Calculated properties

[ωB97M-V/SMD//B3LYP-D4] third transition state in the aqueous oxidation of the In-P bond of In(OH)2(H2O)-PH2 (a cluster model of InP) by H2O2 with H3O⁺, 3 further explicit waters, etchant at 1 mol/L, its parts already together, multistep oxidation; at this point: In-O forms and In-P breaks: Wiberg bond index of the In–P bond to the leaving group = 0.28, IAO partial charge of the central In = 1.50 e, IAO-derived partial atomic charge on the P being displaced = 0.63 e, Wiberg bond order of the In–O bond being formed = 0.20
[ωB97M-V/SMD//B3LYP-D4] TS1 for H3O⁺ acid hydrolysis of the In-P bond in In(OH)2(H2O)-PH2, an InP cluster model, in water, 1 further explicit water, etchant at 1 mol/L, hydrolysis; at this point: 2 H transfers: Wiberg bond index of the In–P bond to the leaving group = 0.73, IAO partial charge of the central In = 1.46 e, IAO-derived partial atomic charge on the P being displaced = -0.05 e